Simulation summary

According to r²SCAN+rVV10, Br3Ca3NaS2 in P3m1 has a ΔEf of -2.17 eV per atom.
At the PBE force theorem level, Ir2Mn6N in P4/mmm (transition: Curie) shows a Curie–Weiss temperature from the magnetic force theorem of -1609 K.
At the PBEsol+DMFT at 600 K level, FeRb2Te2 in Ibam (double counting: following, kelvin: 600) shows a proportion of states on the magnetic ions at the poorer edge of the DMFT band gap, defined as 0 if the gap is absent or set by a broad band of 61 %.
According to HSE06, BiO6Pb2V in Cmc21 has a theoretical lowest direct bandgap of 3.98 eV.
According to HSE06, BiCo2SbZr2 in P-4m2 has a theoretical lowest direct bandgap of 1.45 eV.
According to r2SCAN, NiAs-type BaO in P63/mmc has a calculated density of 6.19 g/cm3 and an E_coh of 5.17 eV per atom. Measurements on BaO (Fm-3m) find a cohesive energy of 983 kJ/mol (298 K, standard enthalpy of atomisation). Measurements on BaO (cubic, Fm-3m) find a density of 5.992 g/cm³ (single crystal, 298 K).
At the PBE level, AgCl3 in P-3m1 shows a ΔEf of -0.24 eV per atom.
At the PBE level, Mo5As4 in I4/m shows a calculated density of 8.40 g/cm3, an E_compound − E_competing phases of -81 meV atom⁻¹, an E_coh of 5.11 eV per atom and an electronic DOS g(EF) of 0.47 per eV per atom.